Calculated properties

| Formula | Space group | System | Functional | Remark | Result |
|---|---|---|---|---|---|
| formation of the B(OH$_{2}$)⁺/F⁻ ion pair in electron collisions with free BF(OH$_{2}$) molecules | - | - | ωB97M-V//ωB97X-D3(BJ) | not checked against measurements; the neutral has a lower form | thermochemical threshold at 0 K 10.47 eV |
| reaction Pb(OH)$_{4}$(g) → Pb(OH)$_{3}$(g) + OH(g) | - | - | ωB97M-V//ωB97X-D3(BJ) | not checked against measurements | ΔE$_{diss}$(0 K) 2.50 eV |
| (101) surface of α-cristobalite SiO$_{2}$ with 4.9 NH$_{2}$ groups per nm² | - | band of the rock of CH3 bonded to Si (mixed with the antisymmetric Si-C stretch of CH3 bonded to Si; the 3rd highest in wavenumber of 3 such; 2 modes per cell) at the reacting site after the step N-H* + SiMe3(NMe2) → N-SiMe3* + HNMe2, in-plane cell area of 1.6 nm² | rev-vdW-DF2 | not checked against measurements; one of several forms of this termination; the product may have lower forms | infrared intensity per cell for polarization perpendicular to the surface 3.1 km/mol |
| orthorhombic In$_{3}$Pd$_{5}$ | Pbam | r2SCAN-optimized geometry with lattice parameters c < a < b | hybrid DFT (HSE06) | - | areal ballistic conductance for transport normal to the (111) plane 0.483 ×10¹⁵ S/m² |